Computed values

Al1 In1 Se2(010) slab [No. 2], 10.1 Å thin film by DFT-r2SCAN => calculated lowest direct bandgap 1.916 eV
Ba4 Cu1 Zn1(110) slab [No. 123], 11.3 Å thin film by DFT-r2SCAN => surface energy σ 0.38 J/m²